First-principles data

Crystal & Space group & Theory & Remark & Energy of mixing from Ga2Al5P7 and Ga2In5P7 in the Imm2 structure [meV/atom] \\
\hline
Ga2Al2In3P7 & Imm2 & LDA & doubtful: it includes the strain energy of another functional's geometry & 0.661 \\